| crystal | symmetry | theory | density-of-states mass of conduction electrons [mₑ] | conduction band effective density of states N<sub>c</sub> at room temperature [cm^-3] | gap to the next-higher conduction band [eV] | hole effective mass [mₑ] | valence-band density-of-states effective mass [mₑ] | effective DOS N<sub>v</sub> (T = 300 K) [cm^-3] |
|---|---|---|---|---|---|---|---|---|
| cesium sodium aluminum bromide CsNaAl<sub>2</sub>Br<sub>8</sub> | #148 | r²SCAN+rVV10 | 0.37 | 5.6e+18 | 1.00 | 8.5 | 17 | 1.8e+21 |
| RbV<sub>2</sub>AsO<sub>8</sub> | #147 | r²SCAN | 5.6 | 3.3e+20 | 0.56 | 6.5 | 20 | 2.2e+21 |